Relaxed structures from a DFT study of interstitial H near the interface of nitrided SiO2 on Si(110)

They can include metastable forms and reference structures, such as a clean host or a free molecule. Learned potentials proposed many of the starting structures, and made any amorphous part.

A periodic cell (H5N8O68Si155, charge -1), relaxed in r2SCAN:
236
Lattice="10.8886 0 0 0 11.5491 0 -0.726 -0.4287 31.4864" pbc="T T T"
Si 1.288 7.736 0.539
Si 2.494 5.607 0.668
Si 7.727 1.754 0.835
Si 7.961 5.51 0.936
Si 6.653 7.475 0.925
Si 2.796 9.489 0.866
Si 6.506 11.326 0.909
Si 7.926 9.443 1.03
Si 1.244 11.313 0.956
Si 2.353 1.856 1.053
Si 6.5 3.691 1.133
Si 1.048 3.806 1.057
Si 10.766 7.596 2.608
Si 9.302 1.755 2.674
Si 3.796 5.685 2.72
Si 9.343 5.693 2.818
Si 5.274 7.513 2.84
Si 3.777 1.756 2.939
Si 10.594 3.724 2.918
Si 3.94 9.454 2.886
Si 9.344 9.481 2.89
Si 5.199 11.408 2.862
Si 10.725 11.398 2.859
Si 5.092 3.722 2.952
Si 1.126 7.575 4.65
Si 7.967 1.789 4.657
Si 2.475 5.655 4.68
Si 7.968 5.664 4.745
Si 2.504 9.476 4.747
Si 6.611 11.421 4.745
Si 1.135 3.71 4.782
Si 6.599 3.727 4.755
Si 6.6 7.559 4.774
Si 7.963 9.482 4.792
Si 1.143 11.407 4.807
Si 2.482 1.781 4.864
Si 9.311 1.8 6.624
Si 3.865 5.646 6.614
Si 10.675 7.576 6.62
Si 3.893 1.798 6.735
Si 5.252 3.729 6.684
Si 10.676 3.723 6.695
Si 9.32 5.648 6.676
Si 5.229 7.569 6.678
Si 3.874 9.496 6.67
Si 9.308 9.492 6.716
Si 5.249 11.417 6.684
Si 10.665 11.415 6.707
Si 7.962 1.801 8.57
Si 1.163 3.724 8.601
Si 6.606 3.732 8.601
Si 2.519 5.653 8.555
Si 7.969 5.657 8.609
Si 1.156 7.578 8.556
Si 6.595 7.573 8.603
Si 2.518 9.505 8.594
Si 7.957 9.497 8.639
Si 1.158 11.429 8.617
Si 6.6 11.423 8.623
Si 2.529 1.801 8.652
Si -0.192 -0.118 10.54
Si 9.334 1.803 10.499
Si -0.189 3.729 10.517
Si 5.245 3.736 10.514
Si 3.878 5.659 10.486
Si 9.338 5.66 10.534
Si -0.188 7.587 10.509
Si 5.239 7.584 10.52
Si 3.879 9.508 10.521
Si 5.247 -0.121 10.565
Si 3.89 1.805 10.577
Si 9.332 9.508 10.556
Si 7.97 1.802 12.421
Si 1.174 3.727 12.435
Si 6.62 3.73 12.416
Si 2.529 5.666 12.416
Si 1.169 7.595 12.445
Si 6.612 7.598 12.434
Si 1.173 -0.111 12.463
Si 6.612 -0.113 12.503
Si 2.545 1.8 12.515
Si 7.971 5.671 12.46
Si 2.54 9.52 12.456
Si 7.98 9.516 12.492
Si -0.247 3.724 14.301
Si 5.245 3.717 14.311
Si 3.939 5.667 14.302
Si -0.189 -0.103 14.378
Si 9.305 1.787 14.357
Si 9.332 5.674 14.392
Si -0.19 7.605 14.383
Si 5.277 7.617 14.362
Si 9.348 9.533 14.421
Si 3.933 9.553 14.366
Si 5.317 -0.108 14.496
Si 3.899 1.787 14.467
Si 2.514 5.639 16.146
Si 1.143 3.738 16.155
Si 6.607 3.705 16.196
Si 1.303 7.63 16.206
Si 6.713 7.649 16.235
Si 1.106 -0.108 16.343
Si 7.973 1.803 16.308
Si 7.937 5.654 16.302
Si 2.572 9.593 16.265
Si 2.466 1.825 16.369
Si 8.101 9.54 16.427
Si 6.63 -0.149 16.519
Si 3.952 5.667 17.953
Si 5.245 7.597 18.012
Si 5.253 3.749 18.084
Si -0.133 3.798 18.085
Si 9.459 5.729 18.077
Si 0.039 7.528 18.137
Si 9.35 1.898 18.209
Si -0.222 -0.037 18.339
Si 3.783 1.812 18.33
Si 3.824 9.419 18.255
Si 5.115 -0.073 18.436
Si 9.523 9.404 18.378
O 6.394 4.132 19.241
O 0.992 3.995 19.287
H 8.47 1.969 19.409
O 3.233 5.845 19.419
O 2.776 8.931 19.441
O 5.97 7.515 19.479
O 0.778 0.275 19.601
O 9.089 5.974 19.687
N 0.689 7.12 19.744
O 8.653 9.028 19.724
O 5.643 0.382 19.968
N 3.21 1.44 19.982
Si 1.881 8.097 20.536
Si 1.695 1.074 20.674
Si 10.318 6.373 20.718
Si 1.09 3.942 20.918
Si 6.092 4.096 20.852
Si 4.677 1.324 20.971
O 5.044 2.905 20.999
Si 3.495 5.699 21.02
Si 5.95 7.177 21.061
O 0.909 2.376 21.276
N 5.24 5.584 21.305
Si 8.585 8.5 21.27
O 2.558 4.439 21.433
O 1.131 9.263 21.383
O 7.462 7.363 21.518
O 7.47 3.64 21.573
N -0.178 4.924 21.566
N 2.858 7.18 21.674
O 9.877 7.602 21.683
O 1.962 0.137 21.944
O 5.171 8.325 21.898
O 8.378 9.82 22.13
O 8.316 0.953 22.257
O 4.709 0.836 22.464
Si 1.712 10.23 22.546
Si 7.848 2.475 22.7
Si 3.825 8.147 22.776
O 3.088 9.548 23.046
Si 10.031 4.539 23.12
Si 8.031 11.09 23.067
O 9.237 3.132 23.29
O 6.513 2.257 23.561
O 8.997 5.694 23.594
O 6.518 11.06 23.576
O 0.664 10.347 23.738
Si 5.566 0.837 23.989
O 0.489 4.533 24.037
O 4.214 7.557 24.237
O 9.042 10.909 24.328
O 6.725 6.821 24.473
O 4.016 0.466 24.733
Si 8.138 6.137 24.898
Si -0.382 10.62 24.909
Si 5.323 6.975 25.266
H 6.12 1.01 25.39
Si 0.9 5.215 25.429
O 0.744 6.848 25.424
O 4.813 5.524 25.707
O 8.989 7.272 25.671
O 0.028 0.395 25.759
O 2.367 4.681 25.847
H 7.867 4.981 25.76
O -0.313 9.314 25.891
Si 3.937 -0.161 26.196
Si -0.441 7.724 26.162
O 4.904 10.106 26.297
O -0.256 4.734 26.464
Si 3.806 4.697 26.619
O 5.554 7.733 26.691
O 2.472 10.827 26.702
O 4.588 3.291 26.816
Si -0.464 0.778 27.245
O 8.941 0.134 27.401
O 4.393 0.792 27.428
Si 5.576 9.181 27.404
O -0.491 2.359 27.511
O 7.098 9.674 27.649
Si -0.204 3.907 27.832
O -0.358 7.408 27.754
Si 4.717 2.225 28.024
O 3.549 5.333 28.101
Si 1.813 10.655 28.166
O 0.568 0.121 28.32
Si 8.18 10.628 28.35
O 1.256 4.11 28.473
O 1.384 9.135 28.495
O 6.08 2.103 28.898
O 9.616 4.54 28.876
O 4.77 9.183 28.85
Si 0.6 7.806 28.984
O 9.309 9.672 29.011
O 3.585 2.716 29.062
Si 2.29 5.177 29.116
O 1.675 6.649 29.27
O 2.889 10.99 29.357
O 7.461 -0.059 29.517
O 8.456 2.438 29.714
Si 7.18 1.483 29.927
Si 3.957 9.96 30.03
Si 9.084 3.828 30.222
H 2.738 0.954 30.521
N -0.194 7.954 30.523
Si 9.622 9.302 30.545
Si 3.434 3.088 30.616
N 2.619 4.618 30.712
O 8.077 4.822 31.011
O 3.114 8.997 31.047
O 4.936 10.846 30.968
N 2.676 1.698 31.213
O -0.579 3.402 31.171
O 4.897 3.365 31.237
H 5.061 7.073 31.198
O 8.221 8.931 31.235
O -0.59 10.615 31.236

A periodic cell (H5N8O68Si155, charge +1), relaxed in HSE06:
236
Lattice="10.8886 0 0 0 11.5491 0 -0.726 -0.4287 31.4864" pbc="T T T"
Si 1.341 7.776 0.557
Si 2.542 5.65 0.706
Si 7.752 1.769 0.876
Si 7.979 5.518 0.949
Si 6.693 7.495 0.937
Si 2.837 9.533 0.882
Si 6.552 11.332 0.94
Si 7.978 9.453 1.05
Si 1.278 11.35 0.998
Si 2.369 1.897 1.085
Si 1.089 3.861 1.098
Si 6.518 3.705 1.173
Si 10.797 7.619 2.614
Si 9.333 1.778 2.701
Si 3.841 5.715 2.744
Si 9.365 5.719 2.825
Si 10.611 3.753 2.938
Si 5.316 7.539 2.854
Si 3.977 9.473 2.9
Si 9.377 9.497 2.913
Si 5.225 11.431 2.877
Si 10.746 11.418 2.885
Si 3.805 1.779 2.954
Si 5.116 3.742 2.989
Si 7.985 1.809 4.672
Si 2.497 5.674 4.689
Si 1.148 7.592 4.657
Si 2.522 9.493 4.75
Si 1.157 3.729 4.793
Si 6.625 3.748 4.782
Si 7.987 5.686 4.753
Si 6.623 7.58 4.792
Si 7.982 9.5 4.805
Si 1.164 11.423 4.825
Si 6.635 11.439 4.757
Si 2.499 1.798 4.871
Si 9.326 1.814 6.632
Si 3.878 5.66 6.622
Si 10.685 7.59 6.62
Si 3.906 1.812 6.738
Si 5.261 3.744 6.696
Si 10.686 3.738 6.698
Si 9.334 5.662 6.681
Si 5.237 7.583 6.683
Si 3.885 9.509 6.673
Si 9.322 9.506 6.725
Si 5.257 11.43 6.683
Si 10.674 11.429 6.715
Si 1.162 -0.111 8.62
Si 6.604 -0.118 8.618
Si 2.528 1.81 8.644
Si 7.962 1.81 8.567
Si 1.167 3.733 8.601
Si 6.611 3.742 8.609
Si 2.519 5.662 8.553
Si 7.97 5.666 8.606
Si 1.16 7.587 8.556
Si 6.599 7.581 8.605
Si 2.517 9.513 8.588
Si 7.957 9.505 8.638
Si -0.203 -0.115 10.533
Si 5.237 -0.118 10.548
Si 9.329 1.808 10.492
Si -0.199 3.734 10.508
Si 5.235 3.74 10.512
Si 3.872 5.663 10.482
Si 9.332 5.664 10.529
Si -0.197 7.59 10.501
Si 5.229 7.588 10.511
Si 3.872 9.511 10.512
Si 3.885 1.809 10.563
Si 9.327 9.51 10.553
Si 7.951 1.802 12.404
Si 1.159 3.728 12.423
Si 6.605 3.731 12.413
Si 2.511 5.666 12.402
Si 7.951 5.671 12.445
Si 1.153 7.592 12.436
Si 6.596 7.596 12.423
Si 2.52 9.516 12.438
Si 1.157 -0.114 12.454
Si 6.599 -0.116 12.478
Si 2.524 1.799 12.486
Si 7.962 9.511 12.48
Si 9.282 1.782 14.334
Si -0.276 3.722 14.28
Si 5.22 3.717 14.303
Si 3.912 5.665 14.289
Si 5.251 7.61 14.343
Si 3.905 9.541 14.344
Si -0.222 -0.114 14.358
Si 3.88 1.783 14.426
Si 9.305 5.667 14.376
Si -0.217 7.594 14.368
Si 9.322 9.52 14.411
Si 5.286 -0.118 14.452
Si 1.104 3.74 16.138
Si 2.481 5.63 16.13
Si 6.58 3.698 16.192
Si 1.257 7.617 16.203
Si 6.676 7.634 16.22
Si 2.53 9.574 16.235
Si 1.07 -0.127 16.318
Si 2.406 1.816 16.288
Si 7.939 1.794 16.273
Si 7.906 5.646 16.287
Si 8.064 9.52 16.415
Si 6.608 -0.162 16.453
Si 3.908 5.642 17.944
Si 5.198 7.568 17.986
Si 5.205 3.714 18.064
Si -0.179 3.783 18.062
Si 9.418 5.714 18.068
Si -0.018 7.514 18.134
Si 3.732 1.782 18.211
Si 9.312 1.88 18.169
Si 3.776 9.388 18.213
Si -0.264 -0.053 18.3
Si 5.072 -0.098 18.314
Si 9.469 9.398 18.373
O 0.906 3.97 19.306
O 6.284 3.992 19.319
H 8.453 1.945 19.385
O 3.18 5.827 19.414
O 2.744 8.911 19.43
O 5.893 7.483 19.476
O 0.693 0.253 19.61
O 9.047 5.948 19.691
N 0.632 7.101 19.754
O 8.615 9.087 19.771
O 5.614 0.402 19.857
N 3.148 1.423 19.885
Si 1.839 8.079 20.503
Si 1.648 1.059 20.619
Si 10.264 6.35 20.72
Si 4.605 1.289 20.799
Si 1.02 3.918 20.921
Si 5.949 4.045 20.901
Si 3.411 5.687 21.007
Si 5.874 7.142 21.041
O 4.935 2.829 21.165
O 0.889 2.344 21.287
N 5.152 5.553 21.32
Si 8.508 8.451 21.254
O 2.48 4.435 21.442
O 1.097 9.247 21.362
O 7.388 7.323 21.504
N -0.25 4.894 21.596
O 7.287 3.578 21.718
N 2.801 7.171 21.669
O 9.802 7.582 21.692
O 2.021 0.119 21.875
O 5.123 8.303 21.901
O 8.193 9.743 22.202
O 4.725 0.626 22.293
O 8.121 0.897 22.367
Si 1.697 10.227 22.482
Si 7.774 2.468 22.793
Si 3.768 8.119 22.765
O 3.05 9.54 23.052
Si 8.101 11.018 23.123
Si 9.993 4.513 23.157
O 9.165 3.087 23.336
O 0.618 10.439 23.637
Si 5.417 0.897 23.698
O 8.942 5.633 23.655
O 6.456 2.143 23.77
O 6.515 11.083 23.878
O 0.449 4.466 24.065
O 4.202 7.569 24.231
O 9.043 10.843 24.387
O 6.733 6.867 24.531
H 6.301 10.525 24.661
O 4.364 0.715 24.893
Si -0.314 10.607 24.908
Si 8.143 6.171 24.961
Si 5.299 6.987 25.273
Si 0.913 5.165 25.44
O 0.785 6.8 25.408
O 9.047 7.318 25.645
O 0.065 0.397 25.724
O 4.798 5.542 25.718
O 2.385 4.618 25.834
O -0.182 9.288 25.823
H 7.857 5.066 25.882
Si -0.366 7.708 26.152
O 5.172 10.245 26.216
Si 4.148 -0.055 26.323
O -0.244 4.736 26.486
Si 3.808 4.694 26.639
O 5.497 7.81 26.664
O 2.682 10.931 26.716
O 4.648 3.317 26.849
Si -0.414 0.787 27.226
O 9.002 0.114 27.365
Si 5.659 9.222 27.413
O 4.678 0.856 27.512
O -0.45 2.361 27.48
O -0.293 7.465 27.745
O 7.193 9.648 27.657
Si -0.192 3.908 27.857
Si 4.842 2.334 28.126
O 3.543 5.335 28.099
O 0.66 0.136 28.246
Si 1.915 10.689 28.157
O 1.484 9.164 28.42
Si 8.239 10.653 28.374
O 1.263 4.131 28.492
O 4.789 9.295 28.788
O 9.599 4.519 28.868
O 6.206 2.28 28.978
Si 0.668 7.862 28.983
O 9.373 9.735 29.046
O 3.641 2.738 29.096
Si 2.298 5.197 29.143
O 1.717 6.684 29.25
O 7.453 0.005 29.448
O 2.956 11.051 29.35
O 8.601 2.388 29.805
Si 7.26 1.525 29.991
Si 4.005 10.013 30.049
Si 9.131 3.841 30.26
H 2.715 0.994 30.526
N -0.115 8.014 30.517
Si 9.683 9.343 30.582
Si 3.442 3.117 30.658
N 2.641 4.652 30.727
O 8.074 4.799 31.013
O 3.135 9.055 31.029
O 5.011 10.856 30.972
N 2.649 1.737 31.212
O -0.494 3.533 31.186
H 5.102 7.111 31.21
O 4.892 3.371 31.293
O 8.28 8.961 31.251
O -0.538 10.658 31.258

A periodic cell (H5N8O68Si155, net moment 1 μB), relaxed in HSE06:
236
Lattice="10.8886 0 0 0 11.5491 0 -0.726 -0.4287 31.4864" pbc="T T T"
Si 1.33 7.764 0.548
Si 2.536 5.638 0.695
Si 7.739 1.755 0.877
Si 7.965 5.502 0.947
Si 6.679 7.481 0.941
Si 2.815 9.522 0.895
Si 6.539 11.316 0.94
Si 1.256 11.338 0.998
Si 2.355 1.882 1.076
Si 1.08 3.852 1.095
Si 7.967 9.437 1.052
Si 6.503 3.688 1.174
Si 10.785 7.604 2.61
Si 9.318 1.766 2.701
Si 3.829 5.701 2.742
Si 9.354 5.704 2.824
Si 3.794 1.764 2.948
Si 10.604 3.738 2.937
Si 5.303 7.526 2.858
Si 3.964 9.462 2.907
Si 9.366 9.482 2.917
Si 5.218 11.416 2.881
Si 10.731 11.406 2.888
Si 5.104 3.729 2.991
Si 7.977 1.796 4.675
Si 2.488 5.66 4.688
Si 1.137 7.577 4.655
Si 1.149 3.715 4.792
Si 6.614 3.734 4.783
Si 7.978 5.671 4.753
Si 6.614 7.565 4.793
Si 2.511 9.478 4.755
Si 7.974 9.486 4.808
Si 1.155 11.41 4.825
Si 6.626 11.426 4.761
Si 2.491 1.783 4.869
Si 9.319 1.8 6.634
Si 3.87 5.645 6.621
Si 10.679 7.575 6.62
Si 3.899 1.798 6.737
Si 5.254 3.73 6.697
Si 10.681 3.723 6.699
Si 9.327 5.647 6.681
Si 5.231 7.568 6.685
Si 3.878 9.494 6.676
Si 9.316 9.491 6.727
Si 5.251 11.415 6.686
Si 10.668 11.414 6.717
Si 2.525 1.795 8.645
Si 7.958 1.795 8.57
Si 1.163 3.718 8.602
Si 6.606 3.727 8.61
Si 2.516 5.647 8.555
Si 7.966 5.651 8.607
Si 1.155 7.572 8.556
Si 6.594 7.566 8.606
Si 2.513 9.498 8.592
Si 7.954 9.49 8.639
Si 1.157 11.423 8.62
Si 6.599 11.417 8.621
Si -0.204 -0.129 10.535
Si 9.326 1.793 10.494
Si -0.2 3.719 10.51
Si 5.234 3.726 10.514
Si 3.869 5.648 10.483
Si 9.33 5.649 10.53
Si -0.198 7.575 10.502
Si 5.227 7.573 10.513
Si 3.87 9.496 10.515
Si 5.236 -0.133 10.553
Si 3.883 1.795 10.565
Si 9.324 9.496 10.553
Si 7.952 1.787 12.406
Si 1.159 3.713 12.425
Si 6.605 3.716 12.414
Si 2.512 5.651 12.405
Si 7.952 5.657 12.447
Si 1.153 7.578 12.438
Si 6.596 7.581 12.424
Si 2.521 9.502 12.442
Si 1.158 -0.127 12.454
Si 6.599 -0.13 12.483
Si 2.526 1.785 12.491
Si 7.963 9.497 12.48
Si 9.284 1.768 14.336
Si -0.274 3.708 14.283
Si 5.223 3.702 14.305
Si 3.916 5.65 14.29
Si 5.254 7.596 14.345
Si 3.909 9.529 14.348
Si -0.218 -0.127 14.359
Si 3.882 1.768 14.431
Si 9.307 5.654 14.377
Si -0.213 7.581 14.371
Si 9.325 9.507 14.408
Si 5.29 -0.131 14.46
Si 1.111 3.724 16.137
Si 2.49 5.614 16.133
Si 6.582 3.687 16.193
Si 1.269 7.601 16.201
Si 6.68 7.624 16.22
Si 2.538 9.561 16.241
Si 1.074 -0.14 16.318
Si 2.414 1.802 16.296
Si 7.941 1.782 16.275
Si 7.91 5.635 16.287
Si 8.07 9.509 16.41
Si 6.609 -0.175 16.464
Si 3.919 5.63 17.947
Si 5.208 7.558 17.991
Si 5.215 3.703 18.073
Si -0.172 3.77 18.062
Si 9.431 5.704 18.063
Si 0.003 7.501 18.135
Si 3.734 1.773 18.227
Si 9.315 1.869 18.168
Si 3.782 9.377 18.224
Si -0.267 -0.067 18.298
Si 5.072 -0.107 18.333
Si 9.48 9.377 18.366
O 0.916 3.966 19.297
O 6.311 4.002 19.299
H 8.45 1.936 19.379
O 3.195 5.818 19.413
O 2.744 8.901 19.428
O 5.915 7.463 19.467
O 0.697 0.248 19.591
O 9.063 5.93 19.679
N 0.649 7.089 19.748
O 8.62 9.034 19.734
O 5.606 0.391 19.864
N 3.144 1.406 19.884
Si 1.849 8.067 20.517
Si 1.644 1.047 20.619
Si 10.275 6.339 20.716
Si 4.598 1.28 20.825
Si 1.03 3.913 20.919
Si 5.98 4.03 20.891
Si 3.435 5.677 21.01
Si 5.902 7.13 21.04
O 4.936 2.835 21.101
O 0.889 2.341 21.271
N 5.177 5.541 21.308
Si 8.532 8.461 21.255
O 2.492 4.428 21.432
O 1.103 9.23 21.373
O 7.415 7.321 21.494
N -0.239 4.886 21.589
O 7.314 3.554 21.691
N 2.823 7.161 21.67
O 9.823 7.572 21.676
O 1.984 0.105 21.873
O 5.14 8.287 21.883
O 8.283 9.767 22.15
O 4.655 0.653 22.306
O 8.237 0.908 22.318
Si 1.703 10.213 22.499
Si 7.793 2.424 22.777
Si 3.798 8.12 22.766
O 3.074 9.537 23.028
Si 8.04 11.024 23.109
Si 9.991 4.511 23.152
O 9.159 3.108 23.342
O 8.968 5.661 23.641
Si 5.504 0.75 23.68
O 6.467 2.099 23.715
O 0.669 10.406 23.689
O 6.534 11.044 23.714
O 0.454 4.471 24.056
O 4.215 7.567 24.234
O 9.057 10.847 24.342
O 6.731 6.835 24.522
O 4.419 0.657 24.887
Si 8.143 6.152 24.949
Si -0.344 10.6 24.899
Si 5.31 6.98 25.279
Si 0.903 5.159 25.438
O 0.772 6.792 25.42
O 4.78 5.531 25.699
O 9.031 7.282 25.681
O 0.041 0.375 25.75
O 2.37 4.609 25.846
H 7.864 5.019 25.84
O -0.219 9.28 25.833
Si -0.385 7.703 26.157
Si 4.14 -0.076 26.306
H 7.633 2.633 26.346
O 4.998 10.13 26.325
O -0.254 4.711 26.48
Si 3.803 4.687 26.63
O 5.529 7.738 26.705
O 2.622 11.027 26.714
O 4.643 3.314 26.856
Si -0.434 0.764 27.244
O 8.974 0.114 27.397
Si 5.619 9.165 27.446
O 4.694 0.837 27.503
O -0.451 2.342 27.509
O 7.143 9.642 27.687
O -0.289 7.453 27.753
Si -0.203 3.893 27.854
Si 4.835 2.309 28.111
O 3.536 5.327 28.097
Si 1.904 10.704 28.147
O 0.623 0.114 28.291
O 1.489 9.165 28.412
Si 8.201 10.638 28.377
O 1.245 4.138 28.503
O 9.584 4.505 28.865
O 4.795 9.19 28.869
O 6.187 2.272 28.997
Si 0.678 7.865 28.975
O 9.338 9.714 29.05
O 3.633 2.716 29.09
Si 2.293 5.197 29.136
O 1.726 6.688 29.268
O 2.963 11.024 29.345
O 7.438 -0.015 29.48
O 8.586 2.375 29.823
Si 7.244 1.511 29.991
Si 3.992 9.975 30.057
Si 9.116 3.832 30.255
H 2.715 0.97 30.524
N -0.113 8.012 30.515
Si 3.428 3.099 30.645
Si 9.669 9.328 30.576
N 2.634 4.639 30.723
O 8.06 4.791 31.013
O 4.979 10.838 30.993
O 3.109 9.041 31.054
N 2.631 1.72 31.202
O -0.512 3.532 31.193
H 5.084 7.098 31.218
O 4.87 3.351 31.303
O 8.281 8.923 31.27
O -0.564 10.644 31.267

A periodic cell (H5N8O68Si155, charge -1), relaxed in HSE06:
236
Lattice="10.8886 0 0 0 11.5491 0 -0.726 -0.4287 31.4864" pbc="T T T"
Si 1.369 7.751 0.522
Si 2.526 5.611 0.622
Si 2.851 9.504 0.881
Si 1.327 11.35 0.943
Si 7.808 1.723 0.963
Si 2.473 1.891 0.982
Si 1.089 3.787 1.007
Si 8.042 5.496 0.985
Si 6.739 7.461 0.954
Si 6.593 11.286 0.975
Si 8.029 9.418 1.064
Si 6.579 3.689 1.21
Si -0.043 7.596 2.609
Si 3.834 5.661 2.704
Si 9.368 1.752 2.755
Si 9.434 5.691 2.844
Si 5.318 7.493 2.838
Si 3.837 1.749 2.921
Si 10.677 3.716 2.916
Si 3.994 9.44 2.904
Si 9.434 9.476 2.917
Si 5.25 11.39 2.892
Si 10.802 11.407 2.862
Si 5.147 3.712 3.001
Si 8.015 1.781 4.705
Si 2.53 5.643 4.678
Si 8.021 5.653 4.749
Si 1.181 7.561 4.657
Si 2.536 1.768 4.848
Si 1.194 3.699 4.785
Si 6.649 3.72 4.794
Si 6.646 7.544 4.771
Si 2.55 9.462 4.756
Si 8.012 9.47 4.792
Si 1.198 11.396 4.815
Si 6.662 11.41 4.765
Si 3.905 5.633 6.614
Si 10.71 7.561 6.615
Si 3.933 1.785 6.726
Si 9.349 1.786 6.653
Si 5.287 3.719 6.702
Si 10.713 3.71 6.688
Si 9.357 5.634 6.681
Si 5.269 7.555 6.674
Si 3.914 9.481 6.674
Si 9.343 9.475 6.719
Si 5.285 11.402 6.687
Si 10.698 11.399 6.704
Si 2.542 5.638 8.545
Si 2.549 1.784 8.63
Si 7.984 1.785 8.58
Si 1.188 3.709 8.594
Si 6.63 3.716 8.616
Si 7.992 5.64 8.605
Si 1.179 7.561 8.552
Si 6.62 7.556 8.601
Si 2.54 9.486 8.585
Si 7.979 9.479 8.633
Si 1.182 11.41 8.611
Si 6.624 11.406 8.624
Si -0.184 -0.138 10.526
Si 5.252 -0.141 10.549
Si 9.347 1.786 10.499
Si -0.179 3.712 10.503
Si 5.25 3.718 10.512
Si 3.886 5.641 10.479
Si 9.349 5.641 10.528
Si -0.179 7.568 10.497
Si 5.246 7.565 10.507
Si 3.887 9.488 10.513
Si 9.343 9.487 10.549
Si 3.897 1.786 10.557
Si 1.168 -0.134 12.45
Si 7.963 1.782 12.405
Si 1.17 3.709 12.422
Si 6.615 3.711 12.412
Si 2.524 5.647 12.399
Si 7.963 5.652 12.44
Si 1.163 7.573 12.435
Si 6.606 7.576 12.422
Si 2.532 9.497 12.438
Si 6.609 -0.135 12.479
Si 2.536 1.78 12.482
Si 7.973 9.492 12.472
Si 9.287 1.767 14.336
Si -0.27 3.707 14.276
Si 5.228 3.699 14.299
Si 3.92 5.648 14.287
Si 5.259 7.594 14.343
Si 3.913 9.527 14.344
Si -0.216 -0.13 14.351
Si 3.885 1.766 14.425
Si 9.309 5.653 14.371
Si -0.21 7.579 14.364
Si 9.326 9.504 14.402
Si 5.295 -0.133 14.453
Si 1.107 3.727 16.133
Si 2.487 5.618 16.125
Si 6.577 3.685 16.189
Si 1.267 7.605 16.194
Si 6.674 7.622 16.226
Si 2.535 9.565 16.233
Si 1.069 -0.139 16.312
Si 2.409 1.803 16.285
Si 7.938 1.782 16.271
Si 7.906 5.634 16.278
Si 8.066 9.508 16.402
Si 6.605 -0.175 16.458
Si 3.905 5.633 17.945
Si 9.426 5.71 18.048
Si 5.192 7.563 17.997
Si 5.199 3.706 18.062
Si -0.179 3.774 18.057
Si -0.002 7.507 18.127
Si 3.716 1.773 18.22
Si 9.309 1.872 18.164
Si 3.767 9.382 18.221
Si -0.275 -0.066 18.293
Si 5.06 -0.102 18.322
Si 9.47 9.38 18.357
O 0.902 3.969 19.294
O 6.292 4.02 19.283
H 8.445 1.939 19.373
O 3.173 5.811 19.406
O 2.724 8.909 19.421
O 5.874 7.489 19.483
O 0.68 0.244 19.59
O 9.043 5.95 19.655
N 0.635 7.098 19.74
O 8.602 9.039 19.717
O 5.597 0.404 19.844
N 3.124 1.396 19.87
Si 1.832 8.078 20.52
Si 1.626 1.044 20.622
Si 10.254 6.347 20.702
Si 4.581 1.285 20.81
Si 0.999 3.918 20.92
Si 5.95 4.043 20.876
Si 3.407 5.683 21.008
O 4.903 2.848 21.064
Si 5.874 7.141 21.057
Si 8.515 8.474 21.245
O 0.868 2.341 21.261
N 5.149 5.548 21.299
O 2.46 4.437 21.429
O 1.085 9.241 21.373
O 7.394 7.338 21.481
N -0.283 4.889 21.566
O 7.281 3.569 21.667
N 2.801 7.167 21.664
O 9.805 7.581 21.657
O 1.959 0.105 21.877
O 5.116 8.281 21.92
O 8.289 9.784 22.133
O 4.636 0.657 22.28
O 8.2 0.929 22.258
Si 1.679 10.214 22.516
Si 7.752 2.432 22.753
Si 3.766 8.107 22.796
O 3.047 9.53 23.035
Si 9.923 4.531 23.134
Si 8.023 11.055 23.075
O 9.108 3.121 23.32
O 8.91 5.691 23.62
Si 5.477 0.749 23.668
O 6.439 2.101 23.689
O 0.645 10.399 23.703
O 6.518 11.048 23.668
O 0.369 4.483 24.035
O 4.155 7.528 24.253
O 9.046 10.937 24.303
O 6.673 6.831 24.494
O 4.395 0.631 24.849
Si 8.075 6.148 24.944
Si -0.381 10.634 24.902
O 0.614 6.852 25.316
Si 5.268 6.94 25.297
Si 0.808 5.231 25.392
O 2.303 4.806 25.711
O 4.806 5.468 25.695
O 8.92 7.277 25.73
O 0.043 0.382 25.766
H 7.807 4.985 25.796
O -0.347 9.309 25.826
Si -0.485 7.732 26.149
Si 4.205 0.007 26.341
O 4.996 10.155 26.331
Si 3.703 4.637 26.534
O -0.29 4.745 26.483
O 4.156 3.132 26.674
O 5.518 7.749 26.689
O 2.68 11.122 26.774
Si -0.422 0.771 27.268
O 8.995 0.099 27.426
O 4.882 0.916 27.444
Si 5.624 9.181 27.433
O -0.465 2.352 27.504
O -0.274 7.47 27.728
O 7.149 9.659 27.703
H 6.234 3.258 27.758
Si -0.19 3.903 27.845
O 3.515 5.391 27.975
Si 5.028 2.447 28.051
Si 1.946 10.741 28.174
O 0.645 0.134 28.314
O 1.515 9.19 28.396
Si 8.252 10.599 28.407
O 1.273 4.128 28.454
O 9.63 4.495 28.903
Si 0.714 7.872 28.942
O 4.814 9.186 28.867
O 3.799 2.975 29.044
O 9.395 9.628 29.013
Si 2.339 5.189 29.065
O 1.733 6.675 29.226
O 2.995 11.024 29.395
O 5.819 1.756 29.502
O 7.649 -0.125 29.643
O 8.345 2.452 29.699
Si 7.212 1.371 30.112
Si 4.032 9.96 30.068
Si 9.066 3.777 30.231
H 2.955 1.017 30.499
N -0.062 8.004 30.502
Si 3.574 3.188 30.602
Si 9.717 9.311 30.557
N 2.661 4.672 30.678
O 3.145 9.005 31.049
O 5.031 10.76 31.044
O 8.138 4.82 31.055
N 2.81 1.772 31.164
O -0.608 3.29 31.174
H 5.17 7.072 31.214
O -0.509 10.636 31.235
O 8.345 8.904 31.285
O 4.915 3.567 31.406
